Simulation summary

Calculations on the product complex for the gas-phase ligand-exchange reaction HfF4 + SiH2I2 → HfF3I + SiH2FI (singlet spin state) with PBE0-D3(BJ)//ωB97X-D3(BJ) (remark: not checked against measurements) yield a relative enthalpy ΔH at 298 K (isolated reactants taken as zero) of -41.4 kJ/mol. Calculations on the point defect Pt_Ge in α-quartz GeO2 (P3121) (at the chemical-potential limit giving the lowest formation energy, Δμ(Pt) = 0 eV, Δμ(Ge) = -3.08 eV (elemental references)) with r2SCAN with HSE06 band edges (remark: not converged with the cell's size; the defect may not keep this charge in a larger cell; an unsure finite-size correction; not checked against measurements) yield a formation energy at the VBM for charge state +4 of 0.43 eV.